r2SCAN meta-GGA predicts that Hf₅TaFe₄ in P4/mmm, tetragonal (remark: without LO-TO splitting) has a highest phonon wavenumber at q = 0 (without LO–TO splitting) of 255 1/cm. PET-OMat-S (machine-learned potential) predicts that SrIr2As2 in I4/mmm (remark: without LO-TO splitting) has a highest phonon wavenumber at q = 0 (without LO–TO splitting) of 248 1/cm. SevenNet-0 (machine-learned potential) gives FePtCu₂ in I-4m2, tetragonal (remark: without LO-TO splitting) a highest phonon wavenumber at q = 0 (without LO–TO splitting) of 199 1/cm. Stillinger-Weber (force field) gives Cd₄S₃Te in Cm, monoclinic (remark: without LO-TO splitting) a highest phonon wavenumber at q = 0 (without LO–TO splitting) of 367 1/cm.